Simulation summary

G0W0@ωB97X-D3(BJ)//ωB97X-D3(BJ) gives gaseous MoO2(NH2)(iPr-amd) (name: amido(N,N'-diisopropylacetamidinato)dioxomolybdenum) (remark: not checked against measurements) a binding energy of occupied level 19 counted down from the HOMO, degenerate levels counted once of 14.4 eV, a binding energy of occupied level 20 counted down from the HOMO, degenerate levels counted once of 15.1 eV, a binding energy of occupied level 21 counted down from the HOMO, degenerate levels counted once of 15.6 eV, a binding energy of occupied level 22 counted down from the HOMO, degenerate levels counted once of 16.5 eV, a binding energy of occupied level 23 counted down from the HOMO, degenerate levels counted once of 16.6 eV and a binding energy of occupied level 24 counted down from the HOMO, degenerate levels counted once of 17.1 eV.
G0W0@ωB97X-D3(BJ)//ωB97X-D3(BJ) gives gaseous GeMe2(CF3) (name: dimethyl(trifluoromethyl)germanium) (remark: not checked against measurements) a binding energy of occupied level 19 counted down from the HOMO, degenerate levels counted once of 16.4 eV, a binding energy of occupied level 20 counted down from the HOMO, degenerate levels counted once of 19.3 eV, a binding energy of occupied level 21 counted down from the HOMO, degenerate levels counted once of 19.5 eV, a binding energy of occupied level 22 counted down from the HOMO, degenerate levels counted once of 22.6 eV, a binding energy of occupied level 23 counted down from the HOMO, degenerate levels counted once of 22.8 eV and a binding energy of occupied level 24 counted down from the HOMO, degenerate levels counted once of 23.4 eV.
G0W0@ωB97X-D3(BJ)//ωB97X-D3(BJ) predicts that gaseous CuCp2 (name: bis(cyclopentadienyl)copper) (remark: not checked against measurements) has a binding energy of occupied level 19 counted down from the HOMO, degenerate levels counted once of 13.5 eV, a binding energy of occupied level 20 counted down from the HOMO, degenerate levels counted once of 13.5 eV, a binding energy of occupied level 21 counted down from the HOMO, degenerate levels counted once of 13.6 eV, a binding energy of occupied level 22 counted down from the HOMO, degenerate levels counted once of 13.7 eV, a binding energy of occupied level 23 counted down from the HOMO, degenerate levels counted once of 13.9 eV and a binding energy of occupied level 24 counted down from the HOMO, degenerate levels counted once of 17.2 eV.
G0W0@ωB97X-D3(BJ)//ωB97X-D3(BJ) predicts that gaseous PdCl2(cod) (name: dichloro(1,5-cyclooctadiene)palladium) (remark: not checked against measurements) has a binding energy of occupied level 19 counted down from the HOMO, degenerate levels counted once of 17.7 eV, a binding energy of occupied level 20 counted down from the HOMO, degenerate levels counted once of 18.5 eV, a binding energy of occupied level 21 counted down from the HOMO, degenerate levels counted once of 19.3 eV, a binding energy of occupied level 22 counted down from the HOMO, degenerate levels counted once of 20.8 eV, a binding energy of occupied level 23 counted down from the HOMO, degenerate levels counted once of 22.6 eV and a binding energy of occupied level 24 counted down from the HOMO, degenerate levels counted once of 22.7 eV.